Calculated properties

1. Al vacancy near the heterointerface of Al<sub>0.25</sub>Ga<sub>0.75</sub>N grown pseudomorphically on GaN(0001), 1.0 Å into the Al0.25Ga0.75N from interface 2, the N face, (000-1), of GaN against Al0.25Ga0.75N, at a site bonded to 4 N: HSE06 (remark: one site in one model; this method missed its lab check) Fermi-contact term A<sub>iso</sub> for N-14, atom of highest spin density, q = -1 18.7 MHz
2. nitrogen on the oxygen site near the interface of a-Al<sub>2</sub>O<sub>3</sub> on a-InGaZnO<sub>4</sub>, 2.6 Å into the amorphous Al2O3 from interface 2, at a site bonded to 2 Al: HSE06 (remark: one site in one model; one charge is only metastable; this method missed its lab check) Fermi level above the amorphous InGaZnO<sub>4</sub> VBM at which charge states 0 and -1 have equal formation energy 2.67 eV, (0/-1) charge transition level below the CBM of amorphous InGaZnO<sub>4</sub> -0.04 eV, Fermi level above the amorphous Al<sub>2</sub>O<sub>3</sub> VBM at which charge states 0 and -1 have equal formation energy 2.44 eV, (0/-1) charge transition level below the CBM of amorphous Al<sub>2</sub>O<sub>3</sub> 2.99 eV
3. zinc blende GaAs (space group F-43m), complex formed by a substitutional Te impurity at the As site and a Ga vacancy, charge -1, spin 1/2, about Cs symmetry, nucleus: As with 3 Ga at 2.45 Å, with the most spin: DD-PBE0 on HSE06 geometries (remark: sensitive to the k-mesh; the isotropic part lacks core polarization) ⁷⁵As isotropic hfcc 275 MHz, axial component T of the As-75 hyperfine tensor (A∥ = a<sub>iso</sub> + 2T) 126 MHz
4. zinc blende AlAs (space group F-43m), complex formed by a substitutional Si impurity at the Al site and an Al vacancy, charge -2, Cs symmetry, atom: the defect's Si, with 4 As as neighbours: r2SCAN single-atom spring constant k<sub>max</sub> along the stiffest direction with all other atoms clamped 13.1 eV/Å², self-force constant along the middle principal axis with the rest of the lattice frozen 10.8 eV/Å², on-site IFC (softest axis, other atoms fixed) 10.7 eV/Å²
5. shorted metal-ferroelectric-metal structure of Pca2_1 Hf<sub>0.5</sub>Zr<sub>0.5</sub>O<sub>2</sub>(001) with O-terminated RuO<sub>2</sub>(100) as top and bottom electrodes, 8 cation planes thick, ordered alloy, rutile RuO2 strained to fit the film, abrupt single-domain model, polarization counted from cubic fluorite, with 1 O removed for each outermost cation at its top interface, polarized toward the top interface, at the interface that the polarization points away from: r²SCAN+rVV10 (remark: not checked against measurements; an electrode reconstructed; the film reconstructed here) interfacial Zr–O contact density (Zr in the film, O in the electrode) 5.0 per nm², minimum distance between Zr in the film and O in the electrode 2.15 Å, avg. contact length, film Zr to electrode O 2.32 Å, interfacial Zr–Ru contact density (Zr in the film, Ru in the electrode) 7.6 per nm², minimum distance between Zr in the film and Ru in the electrode 2.94 Å, avg. contact length, film Zr to electrode Ru 3.36 Å
6. solid Ga(C13H25N2)(C4H9)2 (C13H25N2 has SMILES CC(=CC(C)=NC(C)(C)C)[N-]C(C)(C)C, C4H9 has SMILES [CH2-]C(C)C), molecular crystal, space group P21/c, 4 formula units per primitive cell, hypothetical packing copied from the Al analogue: PBE0-D4//rev-vdW-DF2 (remark: the same calculation in rev-vdW-DF2 missed its lab check on differences between like compounds) sublimation energy at 0 K without ZPE 111.0 kJ mol⁻¹, heat of sublimation at 298 K (approximated as static energy − 2RT) 106.0 kJ mol⁻¹, D4 dispersion contribution to the static sublimation energy 131.7 kJ mol⁻¹
7. amorphous 2:1:3 indium-gallium-zinc oxide, Zn atom (bonded to 4 O at 1.90 to 2.06 Å), defect-free, quenched sample 4: r²SCAN with semicore states (remark: such values missed their lab check; a learned potential made the glass) ⁶⁷Zn quadrupole coupling C_Q (eQV_zz/h) 11.4 MHz
8. Sb substituting for one Co atom in the top layer of Co/Si-terminated CoSi<sub>2</sub>(110), Sb relaxes off the site: rev-vdW-DF2 (remark: this method missed its lab check on pure metals) substitutional formation energy E<sub>f</sub> (μ_Sb from gaseous SbH<sub>3</sub> minus 3/2 H<sub>2</sub>, μ_Co from ferromagnetic solid Co) -1.11 eV, E<sub>segr</sub> from a like site at 3.8 Å depth to this site (negative if exothermic) -3.52 eV
9. (0001)-oriented wurtzite Al<sub>0.67</sub>Sc<sub>0.33</sub>N between short-circuited titanium-terminated TiN(111) electrodes, 8 cation planes thick, ordered alloy with zigzag chains of the rarer cation, rock-salt TiN strained to fit the film, abrupt single-domain model, polarized from bottom to top, with one N vacancy in the outermost layer at the top interface, one per 55 Å², neutral cell: RPBE on r²SCAN+rVV10 geometries (remark: not checked against measurements; the electrode is strained by up to 5.6%) vacancy formation energy E<sub>f</sub> (N<sub>2</sub> reference at 0 K, no correction) 2.40 eV
10. the reaction Ti(CH3)2Cp2* + H* → Ti(CH3)2(Cp)* + CpH* on Si-terminated C54-TiSi2(111) precovered with 13.2 H per nm², 1.82 nm² cell: RPBE//rev-vdW-DF2 (remark: the surface itself rearranges; the layer rearranges into a lower form than its reference; the layer has a lower arrangement that the search missed; the search may have missed a lower arrangement of the layer; may include a further rebuilding of the surface; only an estimate, as no saddle converged) activation energy E<sub>a</sub> (reference: reactants adsorbed separately) 1.58 eV
11. thermal atomic layer deposition of ruthenium on Ru(10-11) using sequential pulses of bis(ethylcyclopentadienyl)ruthenium, O<sub>2</sub> and H<sub>2</sub>, doses: 10 Pa for 2 s then 100 Pa for 10 s then 100 Pa for 10 s, with 5 s purges: a mean-field microkinetic model on r²SCAN+rVV10//rev-vdW-DF2 (worse than guessing on published processes) (remark: this model missed its lab check; the model has no sink for the precursor's carbon, so any that stays limits growth; no sign that the precursor is stable; saturation is unsure, as dense layers rebuild the surface) upper bound of the ALD temperature window, 50–400 °C scan 400 °C
12. hydroxylated monoclinic HfO2(-111), with 2.3 terminal OH and 2.3 bridging OH per nm², band of the bend of OH bonded to two Hf (the higher in wavenumber of 2 such; 2 modes per cell) at the reacting site before the step O-H* + SiCl4 → O-SiCl3* + HCl, 1.3 nm² cell: PBEsol (remark: not checked against measurements; rough, from few k-points) infrared band strength per cell, summed over the two in-plane axes 220 km/mol
13. diamond cubic Si (space group Fd-3m), Al on Si's site next to interstitial C, net spin 0 μB at charge +1 and 1 μB at charge 0, in a metastable form at charge 0: HISS (remark: it has rearranged away from the named sites; the same atoms are lower as another defect; from an extrapolated curve; such barriers missed their lab check, and real ones can be far lower) ΔE<sub>b</sub> for electron capture, q = +1 (classical, from potential energy curves along the configuration coordinate) 1.17 eV
14. the aqueous cleavage of the Si-H bond of SiH-H on an edge of a ten-atom cage cut from silicon and capped with H, as on a (100) face (a cluster model of silicon) by water (helped by H3PO4), 3 further explicit waters, etchant at 1 mol/L, direct path with no adduct: LC-ωPBE-D3(BJ)/SMD//B3LYP-D4 (remark: this method missed its lab check) Gibbs energy of activation at 25 °C taken as the largest increase from the reactants or any preceding minimum 134.6 kJ mol⁻¹, common logarithm of the transition-state theory (TST) rate per bond per second in 1 molar etchant at 25 °C -10.8
15. cluster of 5 Fe atoms on the clean W termination of WC(0001), lowest form found, unreacted with the surface: r²SCAN+rVV10 (remark: this method missed its lab check) average adatom–adatom binding energy per atom of the cluster, isolated-adatom reference (positive = attractive) 0.21 eV, dissociation energy for loss of one atom as an isolated adatom 0.28 eV, formation energy per metal atom (reference: bulk metal) 0.37 eV, per-atom atomisation energy of the adsorbed cluster into gas-phase atoms, leaving the clean slab 4.52 eV, energy required to break up into separate 3- and 2-atom clusters on the surface 0.47 eV
16. amorphous 4:2:3 indium-gallium-zinc oxide, In atom (with a share of the trapped electrons; neighbours O at 2.11, 2.12, 2.17 and 2.20 Å; nearest metal Zn at 2.60 Å; 2.17 Å from the defect) at an O vacancy with one H 3.7 Å away (charge -1; as H on metal; the missing O was bonded to 1 In, 1 Ga and 2 Zn; the metals nearest to the vacant site are Zn at 1.6 Å, In at 2.0 Å, In at 2.2 Å, Zn at 2.3 Å and Ga at 3.0 Å): LAK ΔSCF on r²SCAN geometries (remark: not checked against measurements; a learned potential made the glass; it may ionize in a larger cell; metals trap two of the electrons, and in HSE06 such forms are almost never as stable as charge +1; without the cell's charged background, about 0.2 eV higher per unit of positive charge) In 3d BE shift vs. mean In BE of the defect-free film -0.10 eV
17. transition state for diffusion of O into the Ni-terminated δ-Ni2Si(100) surface, axes b < a < c, 1.9 O atoms/nm², between its most stable site up to 2.15 Å deep and that 2.15 to 4.3 Å deep: rev-vdW-DF2 O vibrational frequency (lower of two transverse modes, frozen lattice) 480 1/cm, higher frequency of the two O modes orthogonal to the reaction coordinate in a rigid host 715 1/cm
18. diamond-cubic Ge (space group Fd-3m), Mg on Ge's site, at the measured lattice, charge -1, spin 1/2, about Cs symmetry, nucleus: Ge with 4 Ge at 2.42 to 2.45 Å, 2.42 Å from the atom with the most spin: r²SCAN on HSE06 geometries (remark: not fully relaxed; probably depends on the cell's size; sensitive to the k-mesh) spin density integrated over the atom's Voronoi cell 0.010 electrons
19. short-circuited Mo(110)/wurtzite Al<sub>0.67</sub>Sc<sub>0.33</sub>N(0001)/Mo(110) capacitor, 8 cation planes thick, ordered alloy with zigzag chains of the rarer cation, bcc Mo strained to fit the film, abrupt single-domain model, with Ta in place of the metal of the electrode's first plane at its top interface, polarized away from the top interface: r²SCAN+rVV10 (remark: the same calculation in HSE06 missed its lab check) electron Schottky barrier height with polarization pointing away from the interface 0.75 eV, electron Schottky barrier height with polarization pointing toward the interface 1.47 eV, hole Schottky barrier height with polarization pointing away from the interface 2.62 eV, hole barrier Φ<sub>h</sub> at the interface with positive bound polarization charge 1.90 eV
20. amorphous InZnO_x (In/Zn = 1/1), O atom (bonded to 1 In and 3 Zn; 3.88 Å from the defect) at an O vacancy with one H 3.6 Å away (charge -1; as H on metal; the missing O was bonded to 1 In and 3 Zn; the metals nearest to the vacant site are In at 2.0 Å, Zn at 2.1 Å, In at 2.4 Å, In at 2.6 Å and Zn at 3.1 Å): r2SCAN (remark: not checked against measurements; a learned potential made the glass; it may ionize in a larger cell; metals trap two of the electrons, and in HSE06 such forms are almost never as stable as charge +1; without the cell's charged background, about 0.2 eV higher per unit of positive charge; with the core hole its sign may differ) initial-state chemical shift of the O 1s binding energy from its mean in the defect-free film 0.21 eV, O 1s binding energy shift in the initial-state approximation, relative to the same atom without the defect -0.19 eV
21. α-Al<sub>2</sub>O<sub>3</sub>, complex formed by a substitutional C impurity at the Al site and a substitutional Zn impurity at the Al site, charge +1, spin 1/2, about C1 symmetry, nucleus: Al with 6 O at 1.86 to 1.96 Å, 1.91 Å from the atom with the most spin: r²SCAN on HSE06 geometries (remark: the isotropic part lacks core polarization) ²⁷Al isotropic hyperfine coupling constant -15.4 MHz, ²⁷Al anisotropic hyperfine constant b (A∥ = a + 2b) 0.80 MHz
22. one Pb atom on free-standing monolayer 1T-SnS2 with one S vacancy in the upper face, where it lands from above, in a periodic sheet of 47 atoms: HSE06+rVV10 on r²SCAN+rVV10 geometries highest occupied eigenvalue aligned to the electrostatic vacuum potential on the atom's side -5.93 eV, E<sub>LUMO</sub> vs. vacuum level on the side with the atom -4.64 eV
23. wurtzite AlN (space group P63mc), Be on Al's site next to Ti on Al's site, charge -1, spin 1/2, about Cs symmetry, nucleus: Al with 4 N at 1.88 to 1.90 Å, 2.94 Å from the atom with the most spin, mean of 2 alike: PBEsol on HSE06 geometries (remark: the sign means little, as η is near 1) ²⁷Al C<sub>Q</sub> -2.49 MHz
24. HfZrO<sub>4</sub> (space group Pc), substitutional C impurity at the O site, on the O site with 1 Hf + 2 Zr neighbours at a mean 2.11 Å, net spin 0 μB at charge 0 and 1 μB at charge -1, in a metastable form at charge -1: HISS (remark: one charge is never the lowest (negative U); a lower electronic state was found; one vibration describes it poorly; such values missed their lab check) Huang–Rhys factor S for relaxation in charge state 0 from the geometry of charge state -1 24, effective phonon energy ħΩ in charge state 0, along the 0/-1 configuration coordinate 58 meV, effective phonon energy ħΩ in charge state -1, along the 0/-1 configuration coordinate 37 meV
25. Fe adatom on free-standing 1H-MoSe<sub>2</sub> monolayer with a MoSe_6 vacancy, one Mo removed with all six nearest Se: rev-vdW-DF2 on r²SCAN+rVV10 geometries (remark: the same calculation in r2SCAN+rVV10 missed its lab check; the empty opening is metastable) penetration transition-state energy vs. free atom -4.94 eV, energy of the penetration transition state referenced to the adatom on the pristine sheet -3.08 eV
26. OH⁻-induced rupture of the Si–C bond of SiF<sub>3</sub>-CH<sub>2</sub>Si(OH)<sub>3</sub> (a molecular model of SiC or SiCO) in aqueous media, 3 further explicit waters, etchant at 1 mol/L, associative path: LC-ωPBE-D3(BJ)/SMD//B3LYP-D4 (remark: this method missed its lab check) Gibbs free energy of activation ΔG‡ at 25 °C for the greatest climb from the reactants or any previously reached minimum (whether or not on the path) 139.2 kJ mol⁻¹, common logarithm of the transition-state theory (TST) rate per bond per second in 1 molar etchant at 25 °C -11.6
27. amorphous 1:2:1 indium-gallium-zinc oxide, O atom (bonded to 2 In and 2 Zn; 3.68 Å from the defect) at interstitial H (charge -1; as a hydroxyl; nearest metals Ga at 2.3 Å, Ga at 2.4 Å, In at 2.5 Å, Ga at 2.6 Å and In at 2.9 Å): LAK on r²SCAN geometries (remark: such values missed their lab check; a learned potential made the glass; metals trap two of the electrons, and in HSE06 such forms are almost never as stable as charge +1; includes a lasting rearrangement of the glass) electric quadrupole coupling constant C_Q of the O-17 nucleus 1.41 MHz
28. tetragonal TiO<sub>2</sub> (space group P4<sub>2</sub>/mnm), rutile-type structure, in shear on (001) along [010], other stresses relaxed: PBEsol (remark: the same calculation in r2SCAN missed its lab check; in r2SCAN an instability sets in before the peak) τ<sub>ideal</sub> (true shear stress, first peak) 32.1 GPa
29. prereaction complex for gas-phase formation of Ta(PH<sub>2</sub>)I<sub>4</sub> and HI from TaI<sub>5</sub> and PH<sub>3</sub> by protonolysis, singlet: ωB97X-D3(BJ) H–I distance (bond formed in the reaction) 3.26 Å, bond order (Mayer) of the H–I bond formed on going from reactants to products 0.00
30. hydroxylated monoclinic ZrO2(001), with 7.5 bridging OH per nm², reaction O-H* + O-HfCl3* → (O)2HfCl2* + HCl (later ligand exchange; following O-H* + HfCl4 → O-HfCl3* + HCl; the grafted Hf is bonded to two O and one OH of the surface), 1.07 nm² cell: rev-vdW-DF2//r²SCAN+rVV10 (remark: r2SCAN+rVV10 missed its lab check on barriers; a lower path may exist; the path ends above the lowest product, and the step's own rise may be far lower; the saddle may be that of another motion) overall barrier height, largest energy difference between any state and a later, higher one, counting desorption 2.10 eV
31. amorphous SiO2 with 4.1 F per nm², Al atom (bonded to 3 Cl, and to O of the surface) of intact adsorbed AlCl3, coverage 0.69 per nm²: HSE06 ΔSCF on r²SCAN+rVV10 geometries (remark: not checked against measurements; one small patch, and a learned potential made the glass; the surface is metastable, as it has a lower form) Al 2p3/2 core-level shift with respect to Al bound to 3 Cl atoms in gaseous AlCl<sub>3</sub> -1.65 eV
32. glassy Ta<sub>2</sub>O<sub>5</sub>, one Kr atom, at one cell's bottleneck, in a ring of 6 Ta and 6 O atoms, centred 1.97 Å from the nearest atom of the undisturbed glass, closest contact Kr to O 2.75 Å: r²SCAN+rVV10 (remark: a learned potential made the glass; bonds of the glass change) jump distance 5.6 Å, greatest start-to-end displacement of an atom of the glass matrix in the activated hop 0.3 Å, E<sub>m</sub> of that single hop from its higher-energy site (coarser settings) 1.31 eV, activation energy for that single hop out of the deeper well (coarser computational settings) 2.00 eV